Calculated properties

Q: What does PBEsol on rescaled r2SCAN geometries give for the Zr_Cu + H_i defect complex in copper [No. 225] (108-site supercell, 2.07 Å apart, sharing 4 host neighbours, H beside 5 Cu) (remark: not checked against measurements)?
A: The binding energy (positive if they attract) is 0.029 eV.